## ordered Sn0.75Ge0.25 (Pmn21)
r²SCAN results
cell volume per atom: 32.0 Å³ per atom

## PdSi2 (Fm-3m)
r²SCAN results
calculated bandgap: 0.00 eV